PBEsol+DMFT run on cubic manganese aluminum (Pm3̄m, cubic) finished: largest long-lived d-shell local moment in the paramagnetic state = 2.517 μB, instantaneous d-shell moment (maximum over sites) = 2.936 μB
PBEsol+DMFT run on orthorhombic PdSe₂F (C222₁, orthorhombic), +2% uniaxial strain along [100] finished: largest long-lived d-shell local moment in the paramagnetic state = 0.147 μB, instantaneous d-shell moment (maximum over sites) = 1.005 μB, ratio of the quasiparticle effective mass to the band mass = 1.179
PBEsol+DMFT run on tetragonal LuZrTi₂P₂ (I4mm, tetragonal), +0.75% biaxial strain in the (001) plane finished: largest long-lived d-shell local moment in the paramagnetic state = 0.249 μB, instantaneous d-shell moment (maximum over sites) = 1.646 μB, ratio of the quasiparticle effective mass to the band mass = 1.196
PBEsol+DMFT run on orthorhombic SrCaMn₄P₄ (Cmmm, orthorhombic) finished: largest long-lived d-shell local moment in the paramagnetic state = 1.161 μB, instantaneous d-shell moment (maximum over sites) = 2.203 μB, ratio of the quasiparticle effective mass to the band mass = 2.576
PBEsol+DMFT run on trigonal Sn₂TiO₄ (P3̄m1, trigonal) finished: largest long-lived d-shell local moment in the paramagnetic state = 0.000 μB, instantaneous d-shell moment (maximum over sites) = 1.232 μB
PBEsol+DMFT run on tetragonal Co₂NiMgC (P4/mmm, tetragonal) finished: largest long-lived d-shell local moment in the paramagnetic state = 0.336 μB, instantaneous d-shell moment (maximum over sites) = 1.416 μB, ratio of the quasiparticle effective mass to the band mass = 1.746
PBEsol+DMFT run on monoclinic Zn₂VO₄ (C2/m, monoclinic) finished: largest long-lived d-shell local moment in the paramagnetic state = 1.000 μB, instantaneous d-shell moment (maximum over sites) = 1.529 μB
PBEsol+DMFT run on orthorhombic TiGeSi (F222, orthorhombic) finished: largest long-lived d-shell local moment in the paramagnetic state = 0.064 μB, instantaneous d-shell moment (maximum over sites) = 1.635 μB, ratio of the quasiparticle effective mass to the band mass = 1.106
PBEsol+DMFT run on monoclinic Mg₂RhAl₂In (C2/m, monoclinic) finished: largest long-lived d-shell local moment in the paramagnetic state = 0.000 μB, instantaneous d-shell moment (maximum over sites) = 1.056 μB, ratio of the quasiparticle effective mass to the band mass = 1.026
PBEsol+DMFT run on tetragonal TiZrSb (I4/mmm, tetragonal) finished: largest long-lived d-shell local moment in the paramagnetic state = 0.371 μB, instantaneous d-shell moment (maximum over sites) = 1.722 μB, ratio of the quasiparticle effective mass to the band mass = 1.202
PBEsol+DMFT run on Co3Si (Pm-3m), +1.5% biaxial strain in the (111) plane finished: largest long-lived d-shell local moment in the paramagnetic state = 0.472 μB, instantaneous d-shell moment (maximum over sites) = 1.491 μB, ratio of the quasiparticle effective mass to the band mass = 1.821
PBEsol+DMFT run on tetragonal YCo₂SiAs (I4mm, tetragonal), on the lattice of YCo2SiP finished: largest long-lived d-shell local moment in the paramagnetic state = 0.288 μB, instantaneous d-shell moment (maximum over sites) = 1.373 μB, ratio of the quasiparticle effective mass to the band mass = 1.497
PBEsol+DMFT run on orthorhombic LaCoPt₂Al₂ (Cccm, orthorhombic) finished: largest long-lived d-shell local moment in the paramagnetic state = 0.177 μB, instantaneous d-shell moment (maximum over sites) = 1.421 μB, ratio of the quasiparticle effective mass to the band mass = 1.249
PBEsol+DMFT run on orthorhombic Fe₃AlGe₂ (Cmmm, orthorhombic) finished: largest long-lived d-shell local moment in the paramagnetic state = 1.219 μB, instantaneous d-shell moment (maximum over sites) = 2.016 μB, ratio of the quasiparticle effective mass to the band mass = 3.075
PBEsol+DMFT run on TiOsIn2 (F-43m) finished: largest long-lived d-shell local moment in the paramagnetic state = 0.035 μB, instantaneous d-shell moment (maximum over sites) = 1.605 μB, ratio of the quasiparticle effective mass to the band mass = 1.078
PBEsol+DMFT run on hexagonal molybdenum dinitride (P6̄m2, hexagonal) finished: largest long-lived d-shell local moment in the paramagnetic state = 0.031 μB, instantaneous d-shell moment (maximum over sites) = 1.664 μB
PBEsol+DMFT run on tetragonal LaCoBN (P4/nmm, tetragonal) finished: largest long-lived d-shell local moment in the paramagnetic state = 0.086 μB, instantaneous d-shell moment (maximum over sites) = 1.406 μB, ratio of the quasiparticle effective mass to the band mass = 1.203
PBEsol+DMFT run on LaCo2Sn2B (P4/mmm) finished: largest long-lived d-shell local moment in the paramagnetic state = 0.384 μB, instantaneous d-shell moment (maximum over sites) = 1.418 μB, ratio of the quasiparticle effective mass to the band mass = 1.490
PBEsol+DMFT run on orthorhombic TiMoCu₂ (Imm2, orthorhombic) finished: largest long-lived d-shell local moment in the paramagnetic state = 0.291 μB, instantaneous d-shell moment (maximum over sites) = 1.802 μB, ratio of the quasiparticle effective mass to the band mass = 1.193
PBEsol+DMFT run on trigonal CoNiW₂Sb₄ (P3̄m1, trigonal) finished: largest long-lived d-shell local moment in the paramagnetic state = 0.110 μB, instantaneous d-shell moment (maximum over sites) = 1.319 μB, ratio of the quasiparticle effective mass to the band mass = 1.153
PBEsol+DMFT run on orthorhombic V₂Mn₃Al (Cmmm, orthorhombic), +0.8% uniaxial strain along [100] finished: largest long-lived d-shell local moment in the paramagnetic state = 1.076 μB, instantaneous d-shell moment (maximum over sites) = 2.293 μB, ratio of the quasiparticle effective mass to the band mass = 2.180
PBEsol+DMFT run on hexagonal RuGa₂Al₆ (P6̄2m, hexagonal) finished: largest long-lived d-shell local moment in the paramagnetic state = 0.066 μB, instantaneous d-shell moment (maximum over sites) = 1.371 μB, ratio of the quasiparticle effective mass to the band mass = 1.028
PBEsol+DMFT run on orthorhombic Y₂MnFe₃Al₄C₂ (Fmmm, orthorhombic) finished: largest long-lived d-shell local moment in the paramagnetic state = 0.573 μB, instantaneous d-shell moment (maximum over sites) = 1.958 μB, ratio of the quasiparticle effective mass to the band mass = 1.439
PBEsol+DMFT run on trigonal CdTiSO₆ (P312, trigonal) finished: largest long-lived d-shell local moment in the paramagnetic state = 0.020 μB, instantaneous d-shell moment (maximum over sites) = 1.153 μB